{"formula": "aluminum vacancy defect on the (111)-oriented surface of CsCl-type RuAl terminated by Al atoms", "case": "lowest-energy termination, no surface reconstruction", "xc": "r2SCAN + transition-state theory with r2SCAN vibrations", "remark": "this method missed its lab check on pure metals' adatoms; this ideal face wouldn't be stable in equilibrium; uses lower magnetic states in which it wasn't relaxed", "lg D_defect (D in cm²/s, 300 °C)": -11.9, "log10 of the surface mass-transport diffusivity δD (cm³/s) at 100 °C, stoichiometric crystal": -32.0, "log10 of the surface mass-transport diffusivity δD (cm³/s) at 300 °C, stoichiometric crystal": -24.8, "log10 of the surface mass-transport diffusivity δD (cm³/s) at 400 °C, stoichiometric crystal": -22.8}
{"formula": "palladium silicide", "sg": "P-62m", "case": "V_Pd–V_Si complex", "xc": "PBEsol + transition-state theory with r2SCAN vibrations", "remark": "the same calculation in r2SCAN missed its lab check on diffusion in compounds; the vibrations may not be converged with the k-points; a lower path may exist; may depend on the cell's size; the crystal distorts easily, so it may depend on the cell; may be far off, as the crystal is nearly unstable; an unusually small prefactor, for which the harmonic approximation is untested", "log10 of the defect diffusion coefficient along the c axis in cm²/s at 300 °C": -9.4}
{"formula": "zirconium disilicide", "sg": "Cmcm", "case": "Si self-interstitial (Si_i)", "xc": "RPBE + transition-state theory with r2SCAN vibrations", "remark": "the same calculation in r2SCAN missed its lab check on diffusion in compounds", "log10(D_defect,a / cm² s⁻¹) at 300 °C": -8.9}
{"formula": "Ni vacancy on Al-terminated D513 Ni2Al3(10-10)", "case": "lowest-energy termination, no surface reconstruction", "xc": "PBEsol + transition-state theory with r2SCAN vibrations", "remark": "the same calculation in r2SCAN missed its lab check on pure metals' adatoms; its lowest form is Al vacancy plus Al on Ni's site; a lower path may exist", "log10 of the defect diffusion coefficient along [010] in cm²/s at 300 °C": -20.6, "log10 of the surface diffusion coefficient for mass transport times layer thickness, δD_s in cm³/s, at 100 °C along [010] for the stoichiometric crystal": -41.3, "log10 of the surface diffusion coefficient for mass transport times layer thickness, δD_s in cm³/s, at 300 °C along [010] for the stoichiometric crystal": -29.7, "log10 of the surface diffusion coefficient for mass transport times layer thickness, δD_s in cm³/s, at 400 °C along [010] for the stoichiometric crystal": -26.5}